DFT results

Compound  System  Theory  Remark  Result
GeFI + I⁺ dissociation channel of isolated GeFI2⁺  -  ωB97M-V//ωB97X-D3(BJ)  not checked against measurements  dissociation energy at 0 K 2.93 eV
interstitial O at the asymmetric 31° grain boundary (-5 -3 4)/(-3 2 1) in θ-CuAl2  site ranked 2 of 88 from the most stable by a learned potential, 0.91 solute atoms per nm²  RPBE  not checked against measurements  segregation energy from its most stable site in bulk CuAl2 (negative if bound) -0.04 eV